Task: estimate the r2SCAN result for LaAgRu4O12 (C2/m).
Answer: crystallographic density Dx 5.97 g cm⁻³, energy above the convex hull of competing phases -10 meV per atom and E_coh per atom 5.07 eV per atom

Task: estimate the r2SCAN result for YCoSn (Pnma).
Answer: crystallographic density Dx 7.00 g cm⁻³, energy above the convex hull of competing phases 66 meV per atom, E_coh per atom 4.54 eV per atom and density of states at the Fermi energy 0.53 per eV per atom

Task: estimate the r2SCAN result for BaSr3Sc2Ga2O10 (P1).
Answer: crystallographic density Dx 5.03 g cm⁻³, energy above the convex hull of competing phases 8 meV per atom and E_coh per atom 5.81 eV per atom

Task: estimate the r2SCAN result for YAlN2 (P3121).
Answer: crystallographic density Dx 4.55 g cm⁻³, energy above the convex hull of competing phases 144 meV per atom and E_coh per atom 5.97 eV per atom

Q: What does r2SCAN give for SrNiH3 (Pm-3m)?
A: The crystallographic density Dx is 5.08 g cm⁻³, the energy above the convex hull of competing phases is 27 meV per atom, the E_coh per atom is 3.14 eV per atom and the density of states at the Fermi energy is 0.18 per eV per atom.

Q: What does r2SCAN+rVV10 give for Tl5SrTiVS8 (P21)?
A: The crystallographic density Dx is 5.66 g cm⁻³, the energy above the convex hull of competing phases is 19 meV per atom and the E_coh per atom is 4.04 eV per atom.

Q: What does r2SCAN give for pyrochlore Y2Hf2O7 (Fd-3m)?
A: The crystallographic density Dx is 7.51 g cm⁻³, the energy above the convex hull of competing phases is 34 meV per atom and the E_coh per atom is 7.55 eV per atom.

Q: What does r2SCAN give for Co2Ti9N2I5 (P-4m2)?
A: The crystallographic density Dx is 4.59 g cm⁻³, the energy above the convex hull of competing phases is 116 meV per atom, the E_coh per atom is 4.60 eV per atom and the density of states at the Fermi energy is 0.34 per eV per atom.

Task: estimate the r2SCAN result for Fe4Co3Ni (Im-3m).
Answer: crystallographic density Dx 8.34 g cm⁻³, energy above the convex hull of competing phases 43 meV per atom, E_coh per atom 4.84 eV per atom and density of states at the Fermi energy 0.77 per eV per atom

Q: What does PBEsol give for Pa3Ge (Pm-3m)?
A: The crystallographic density Dx is 14.73 g cm⁻³ and the density of states at the Fermi energy is 2.24 per eV per atom.

Q: What does r2SCAN give for KBa2Ti2H3O4 (I4/mmm)?
A: The crystallographic density Dx is 4.48 g cm⁻³, the energy above the convex hull of competing phases is 103 meV per atom, the E_coh per atom is 4.73 eV per atom and the density of states at the Fermi energy is 0.17 per eV per atom.

Task: estimate the r2SCAN result for LiBe2BO4 (I-42m).
Answer: crystallographic density Dx 2.98 g cm⁻³ and energy above the convex hull of competing phases 35 meV per atom

Q: What does r2SCAN give for Li2PtIn (P63/mmc)?
A: The crystallographic density Dx is 7.63 g cm⁻³, the energy above the convex hull of competing phases is 74 meV per atom, the E_coh per atom is 3.37 eV per atom and the density of states at the Fermi energy is 0.32 per eV per atom.

Task: estimate the r2SCAN result for YPt3B (P4mm).
Answer: crystallographic density Dx 14.39 g cm⁻³, energy above the convex hull of competing phases -26 meV per atom, E_coh per atom 6.48 eV per atom and density of states at the Fermi energy 0.17 per eV per atom

Task: estimate the r2SCAN+rVV10 result for CdInTeI (R3m).
Answer: crystallographic density Dx 5.34 g cm⁻³, energy above the convex hull of competing phases 89 meV per atom and E_coh per atom 2.40 eV per atom

Q: What does r2SCAN give for ordered CsW3Br1.5Cl5.5 (P31c)?
A: The crystallographic density Dx is 5.08 g cm⁻³, the energy above the convex hull of competing phases is 11 meV per atom and the E_coh per atom is 4.20 eV per atom.

Task: estimate the r2SCAN result for Sr4PtBi2 (I-42d).
Answer: crystallographic density Dx 6.59 g cm⁻³, energy above the convex hull of competing phases 69 meV per atom and E_coh per atom 3.47 eV per atom

Task: estimate the r2SCAN+U result for K2FeGeO4 (Pca21).
Answer: crystallographic density Dx 3.60 g cm⁻³ and energy above the convex hull of competing phases 20 meV per atom

Q: What does r2SCAN give for HfNb4N (P4/nmm)?
A: The crystallographic density Dx is 9.73 g cm⁻³, the energy above the convex hull of competing phases is 35 meV per atom, the E_coh per atom is 6.75 eV per atom and the density of states at the Fermi energy is 0.86 per eV per atom.

Q: What does r2SCAN+D4 give for Li4Cu2Te3 (P-3m1)?
A: The crystallographic density Dx is 4.81 g cm⁻³ and the energy above the convex hull of competing phases is 74 meV per atom.

Task: estimate the r2SCAN result for ordered Hf0.75Zr0.25N (Pm-3m).
Answer: crystallographic density Dx 12.16 g cm⁻³, energy above the convex hull of competing phases 56 meV per atom and density of states at the Fermi energy 0.31 per eV per atom

Q: What does r2SCAN give for LiTiB4 (P6/mmm)?
A: The crystallographic density Dx is 3.05 g cm⁻³, the energy above the convex hull of competing phases is 119 meV per atom, the E_coh per atom is 5.74 eV per atom and the density of states at the Fermi energy is 0.18 per eV per atom.

Task: estimate the r2SCAN result for Cr3SiB4 (Pmmm).
Answer: crystallographic density Dx 5.65 g cm⁻³, energy above the convex hull of competing phases 36 meV per atom, E_coh per atom 5.30 eV per atom and density of states at the Fermi energy 0.31 per eV per atom

Task: estimate the r2SCAN result for Hf2WOs (Fm-3m).
Answer: crystallographic density Dx 17.34 g cm⁻³, energy above the convex hull of competing phases 230 meV per atom, E_coh per atom 7.45 eV per atom and density of states at the Fermi energy 0.88 per eV per atom